First-principles data

formula; space group; functional; nearest neighbours (Sr–Pd) [Å]; nearest neighbours (Sr–Ag) [Å]
Ag2Pd2Sr7; Imm2, #44; r²SCAN; 3.15; 3.28